Calculated properties

With r2SCAN meta-GGA, we obtain for the (110) surface of Al₄GaPt (I4₁/amd) (6.3 Å thick layer) an electronic density of states near the Fermi level (within about 0.2 eV) of 0.406 states/eV per atom.
Calculations on a Ga_Pb center (site 1 of 2) in SnHfPb₂O₆ (R3) (on 1 of 6 sublattice sites) with vdW-DF-cx (remark: doubtful: it includes the strain energy of another functional's geometry) yield a substitution energy E_sub of 1.4 eV.
With DFT (PBEsol), we obtain for the (100) surface of Ba2O (P4/nmm) (7.6 Å film) a calculated bandgap energy of 0.0 eV.
Calculations on the (110) surface of CuNi₈ (I4/mmm) (5.2 Å thick layer) with r2SCAN meta-GGA yield a magnetization M of 0.7 μB/atom.
With SCAN, we obtain for Sc₆As₂PSb₂Bi (C2/m) (remark: doubtful: it includes the strain energy of another functional's geometry) a formation enthalpy of -1.3 eV/atom.
Calculations on Mg substituting for In (site 2 of 2) in In3Ga2AlAs6 (P2) (1 in 6) with r2SCAN meta-GGA yield a lattice parameter along the a axis of 5.816 Å, a b of 5.965 Å, a cell length c of 9.262 Å, an average bond length at the dopant site (4 nearest neighbors) of 2.572 Å and a lattice volume change on a per-atom basis of -0.643 %.
Calculations on the (001) surface of CdPbOCl₂ (P2₁/c) (8.9 Å thick layer) with DFT-LDA yield an electron affinity (EA) of 4.6 eV.
Calculations on a Pd_Rh center (14-fold site) in Pt₃RhSc₃ (R3̄) (on 1 of 4 sublattice sites) with v2-sregTM yield an electronic density of states near the Fermi level (within about 0.4 eV) of 0.497 states/eV per atom.
Calculations on the (100) surface of V₃SrO₈ (C2/m) (12.9 Å thick layer) with HSE06 hybrid DFT yield a calculated bandgap energy of 2.1 eV.
Calculations on the (010) surface of Ag₂SiSe₃ (P2₁/c) (6.9 Å thick layer) with r2SCAN meta-GGA yield a calculated bandgap energy of 1.8 eV.
Calculations on a Vac_Si (q = 0) center in Ir₄Y₂Ge₃Si (P4̄m2) (vs. pure elements, 40 atoms/cell) with r2SCAN meta-GGA yield a defect formation energy of 2.2 eV.
Calculations on the (101̄0) surface of Ni₃HfGe₂ (P6₃/mmc) (7.0 Å thick layer) with HSE06 hybrid DFT yield an electronic density of states near the Fermi level (within about 0.2 eV) of 0.396 states/eV per atom.
Calculations on Ge substituting for Al in AgAl4 (C2/m) (1 in 24) with r2SCAN meta-GGA yield a lattice parameter along the a axis of 8.990 Å, a b of 4.052 Å, a cell length c of 6.363 Å, an average bond length at the dopant site (12 nearest neighbors) of 2.883 Å and a lattice volume change on a per-atom basis of 0.353 %.
Calculations on a neutral S-on-Te antisite (next to 2 Nb and 1 W) in a sheet of NbWS2Te2 (36-atom cell, from the pure elements) with SOGGA (remark: doubtful: it includes the strain energy of another functional's geometry) yield a defect formation energy of -0.9 eV.
With PBEsol+D3, we obtain for Sr₃BaPo₄ (Pm3̄m) a longitudinal acoustic velocity (polycrystalline average) of 3.133 km s⁻¹, a speed of sound (shear waves, polycrystal) of 1.786 km s⁻¹ and a θD^el of 174.1 K.
With DFT (PBEsol), we obtain for CuPd₂Hf (P4/mmm) an atomic volume of 15 A^3/atom.